Simulation summary

With rev-vdW-DF2, we obtain for an ordered monolayer of the thiol C11H24OS (R-SH → RS* + H*, R = 11-hydroxyundecyl, H* on a surface anion) on clean (-111) surface of monoclinic HfO2 (remark: not checked against measurements; a small difference, which magnifies errors; at one density or more, protons moved, so the layer isn't quite the equation's product) a grafting energy per additional molecule between grafting densities of 2.29 and 4.58 nm⁻² (negative = favourable) of -1.8 eV.
Calculations on an inhibitor layer of (dimethylamino)trimethylsilane (bound by SiMe3(NMe2) + H* → SiC3H9* + C2H7N) on SiOCH model surface of methylated a-SiO2 (2.8 Si-CH3/nm², 1.4 OH/nm²) (lateral cell area: 1.45 nm²) with optB88-vdW//r2SCAN+rVV10 (remark: r2SCAN+rVV10 missed its lab check on layers' densities and losses; another form might fill its gaps; one patch of a glass that a learned potential made; the slab may have a lower form) yield a reaction energy per added molecule from 0 to 0.7 per nm² of -1.09 eV and a reaction energy per added molecule from 0.7 to 1.4 per nm² of 0.16 eV.
With optB88-vdW//r2SCAN+rVV10, we obtain for an inhibitor layer of (dimethylamino)trimethylsilane (bound by SiMe3(NMe2) + H* → SiC3H9* + C2H7N) on OH-terminated amorphous Al2O3 (7.2 OH nm⁻²) (lateral cell area: 1.11 nm²) (remark: r2SCAN+rVV10 missed its lab check on layers' densities and losses; one patch of a glass that a learned potential made; the slab has a lower form) a reaction energy per added molecule from 0 to 0.9 per nm² of -1.13 eV, a reaction energy per added molecule from 0.9 to 1.8 per nm² of -1.18 eV, a reaction energy per added molecule from 1.8 to 2.7 per nm² of -1.04 eV and a reaction energy per added molecule from 2.7 to 3.6 per nm² of -0.39 eV.
With optB88-vdW on rev-vdW-DF2 geometries, we obtain for an ordered monolayer of the phosphonic acid C12H27O3P (R-PO(OH)2 → RPO3H* + ½ H2, R = dodecyl) on pristine TiN(100) (remark: not checked against measurements; a small difference, which magnifies errors) a grafting energy per additional molecule between grafting densities of 3.20 and 3.74 nm⁻² (negative = favourable) of -4.7 eV and a grafting energy per additional molecule between grafting densities of 3.74 and 4.48 nm⁻² (negative = favourable) of -5.2 eV.
With BEEF-vdW on rev-vdW-DF2 geometries, we obtain for an ordered monolayer of the phosphonic acid C6H7O3P (R-PO(OH)2 → RPO3H* + ½ H2, R = phenyl) on unmodified tungsten (110) (remark: not checked against measurements; a small difference, which magnifies errors) a grafting energy per additional molecule between grafting densities of 3.54 and 4.04 nm⁻² (negative = favourable) of -2.2 eV and a grafting energy per additional molecule between grafting densities of 4.04 and 4.72 nm⁻² (negative = favourable) of -2.7 eV.
With r2SCAN+rVV10 on rev-vdW-DF2 geometries, we obtain for an ordered monolayer of the amine C18H39N (R-NH2 → RNH2*, R = octadecyl) on unmodified molybdenum (110) (remark: not checked against measurements; a small difference, which magnifies errors) a grafting energy per additional molecule between grafting densities of 3.58 and 4.09 nm⁻² (negative = favourable) of -1.8 eV and a grafting energy per additional molecule between grafting densities of 4.09 and 4.77 nm⁻² (negative = favourable) of -2.1 eV.
With RPBE//r2SCAN+rVV10, we obtain for an inhibitor layer of ethanol (bound by EtOH → C2H5O* + ½ H2) on bare Ru(0001) slab (lateral cell area: 1.57 nm²) (remark: r2SCAN+rVV10 missed its lab check on layers' densities and losses) a reaction energy per added molecule from 4.4 to 5.1 per nm² of 0.95 eV, a reaction energy per added molecule from 5.1 to 5.7 per nm² of 1.08 eV and a reaction energy per added molecule from 5.7 to 6.3 per nm² of 1.39 eV.
With rev-vdW-DF2//r2SCAN+rVV10, we obtain for an inhibitor layer of HCOOH (bound by HCOOH → CHO2* + ½ H2) on bare Cu(111) slab (lateral cell area: 1.48 nm²) (remark: r2SCAN+rVV10 missed its lab check on layers' densities and losses) a reaction energy per added molecule from 4.7 to 5.4 per nm² of -0.52 eV, a reaction energy per added molecule from 5.4 to 6.1 per nm² of -0.39 eV, a reaction energy per added molecule from 6.1 to 6.7 per nm² of -0.14 eV and a reaction energy per added molecule from 6.7 to 7.4 per nm² of 0.20 eV.